crystal, case, method, remark, energy change on moving the solute from a substitutional site in bulk CoSi2 to the segregation site [eV]
Si-site Ru at the coincidence heterointerface of CoSi2(111) (Si termination) with Ti(0001), "substituting on the most open Si site, one solute atom per 0.86 nm², matched at 7:12 surface cells, rotated by 10.9°, Ti strained by -2.2% and -2.2%", r²SCAN, "not checked against measurements; an idealized interface, with no sites tried inside the Ti; the partner has distorted; a lower, rearranged form isn't counted; the host has moments that may be an artifact; the interface was relaxed in a higher electronic state", 0.24